{"compound": "tetragonal SrMnZnSb", "space_group": "P4/nmm", "method": "PBEsol", "remark": "not the ground state", "bulk elastic modulus [GPa]": 47}
{"compound": "orthorhombic Pd2Pt2Cu", "space_group": "Cmcm", "method": "SevenNet-0 (machine-learned potential)", "bulk elastic modulus [GPa]": 186}
{"compound": "tetragonal Cd2Be3Se5", "space_group": "I-4m2", "method": "MACE-MPA-0 (machine-learned potential)", "bulk elastic modulus [GPa]": 61}
{"compound": "tetragonal NiAuSn4", "space_group": "P4/mmm", "method": "PET-OMat-S (machine-learned potential)", "bulk elastic modulus [GPa]": 68}
{"compound": "Ti5Cu4Al", "space_group": "P4/mmm", "system": "on the lattice of Ti5Ru4Al", "method": "r2SCAN", "bulk elastic modulus [GPa]": 135}
{"compound": "Co3Fe2Pt", "space_group": "P3m1", "method": "MACE-MPA-0 (machine-learned potential)", "bulk elastic modulus [GPa]": 186}
{"compound": "GaBPAs", "space_group": "Pmm2", "method": "PET-MAD-S 1.6 (machine-learned potential)", "bulk elastic modulus [GPa]": 104}
{"compound": "tetragonal Au7Al", "space_group": "I4/mmm", "method": "EAM (force field)", "bulk elastic modulus [GPa]": 149}
{"compound": "hexagonal Pt5Au", "space_group": "P-62m", "method": "EAM (force field)", "bulk elastic modulus [GPa]": 256}
{"compound": "trigonal Hg5ZnS2Te4", "space_group": "P3m1", "system": "on the lattice of Cd5ZnS2Te4", "method": "SOGGA", "bulk elastic modulus [GPa]": 52}
{"compound": "NbNi2", "space_group": "Fd-3m", "method": "PET-OMat-S (machine-learned potential)", "bulk elastic modulus [GPa]": 198}
{"compound": "Ca2Au3Ga", "space_group": "R-3m", "system": "on the lattice of Ca2Pd3Ga", "method": "PBEsol", "bulk elastic modulus [GPa]": 137}
{"compound": "rhombohedral Fe4CoIn2", "space_group": "R-3m", "method": "MACE-MPA-0 (machine-learned potential)", "bulk elastic modulus [GPa]": 137}
{"compound": "monoclinic Cr5Al", "space_group": "C2/m", "method": "HSE06", "bulk elastic modulus [GPa]": 245}
{"compound": "tetragonal Hf4VCN4", "space_group": "I4mm", "method": "MACE-MPA-0 (machine-learned potential)", "bulk elastic modulus [GPa]": 269}
{"compound": "cubic Au2ZnIn3", "space_group": "Pn-3m", "method": "optPBE-vdW", "bulk elastic modulus [GPa]": 48}